Calculated properties

We ran LAK on r2SCAN geometries on a Zn atom (bonded to 4 O; 3.79 Å from the defect) at an O vacancy holding one H (charge -1; as H on metal; the missing O was bonded to 1 In and 2 Zn; nearest metals In at 1.7 Å, Zn at 1.8 Å, Zn at 1.9 Å, Zn at 2.5 Å and Zn at 3.2 Å) in low-density a-InGaZnO4 model with ρ = 5.24 g·cm⁻³ (remark: such values missed their lab check; a learned potential made the glass; metals trap two of the electrons, and in HSE06 such forms are almost never as stable as charge +1) and found that its QCC C_Q for Zn-67 is -28.6 MHz.